DFT results

Q: What does PBE force theorem, mean field give for Fe3Rh (P4/mmm) (transition: Curie)?
A: The mean-field Curie temperature by the force theorem is 1875 K.